{"compound": "Si7C", "space_group": "P-43m", "method": "DFT-r2SCAN", "B0 [GPa]": 113}
{"compound": "monoclinic WO2 (tungsten dioxide)", "space_group": "#4", "method": "r2SCAN+U", "B0 [GPa]": 250}
{"compound": "tetragonal Ga2Li5SbSe8", "space_group": "#111", "method": "r2SCAN+rVV10", "B0 [GPa]": 37}
{"compound": "hexagonal Mo6N36RbSi18Ta3", "space_group": "#187", "method": "DFT-r2SCAN", "B0 [GPa]": 76}
{"compound": "hexagonal CuGa2P3Sr2", "space_group": "#187", "method": "DFT-r2SCAN", "B0 [GPa]": 68}
{"compound": "rhombohedral As7P", "space_group": "#160", "method": "r2SCAN+D4", "B0 [GPa]": 38}
{"compound": "orthorhombic RbS3Sb", "space_group": "#29", "method": "r2SCAN+rVV10", "B0 [GPa]": 18}
{"compound": "monoclinic Rb4S7Sc14Se14", "space_group": "#12", "method": "DFT-r2SCAN", "B0 [GPa]": 47}
{"compound": "tetragonal BaCu2La2O7", "space_group": "#139", "method": "DFT-r2SCAN", "B0 [GPa]": 152}
{"compound": "cubic F4LiNa3", "space_group": "#221", "method": "DFT-r2SCAN", "B0 [GPa]": 58}
{"compound": "cubic AlMn2Ta", "space_group": "#225", "method": "DFT-r2SCAN", "B0 [GPa]": 112}
{"compound": "trigonal C12CuGe4Mo9Ti6Zn", "space_group": "#143", "method": "DFT-r2SCAN", "B0 [GPa]": 230}
{"compound": "hexagonal Ba4Ca8F3H21", "space_group": "#189", "method": "DFT-r2SCAN", "B0 [GPa]": 46}
{"compound": "Ba3Pt2ZnSi3", "space_group": "P-62m", "method": "DFT-r2SCAN", "B0 [GPa]": 61}
{"compound": "monoclinic Rh2SnTe", "space_group": "#4", "method": "r2SCAN+rVV10", "B0 [GPa]": 125}
{"compound": "cubic Ge7Ni16Zr6", "space_group": "#225", "method": "DFT-r2SCAN", "B0 [GPa]": 190}
{"compound": "orthorhombic ErGa", "space_group": "#63", "method": "DFT-r2SCAN", "B0 [GPa]": 77}
{"compound": "KLiMgTe2", "space_group": "P21/c", "method": "DFT-r2SCAN", "B0 [GPa]": 23}
{"compound": "triclinic Al5Li3Te8", "space_group": "#1", "method": "r2SCAN+rVV10", "B0 [GPa]": 31}
{"compound": "hexagonal AsLiSeSr4Te2", "space_group": "#194", "method": "r2SCAN+rVV10", "B0 [GPa]": 41}
{"compound": "rhombohedral CaSi2Te6Y", "space_group": "#146", "method": "DFT-r2SCAN", "B0 [GPa]": 20}
{"compound": "tetragonal GaMgNi", "space_group": "#129", "method": "DFT-PBEsol", "B0 [GPa]": 74}
{"compound": "CuCd2InSe4", "space_group": "I-42m", "method": "r2SCAN+rVV10", "B0 [GPa]": 59}
{"compound": "triclinic Al31FMnO47", "space_group": "#1", "method": "DFT-r2SCAN", "B0 [GPa]": 249}